| formula | functional | band-gap ZPR (fixed lattice) [meV] | phonon-induced band gap shift at 300 K excluding thermal expansion [meV] |
|---|---|---|---|
| wolframite-type InTaO₄ | PBEsol's harmonic phonons | -426 | -531 |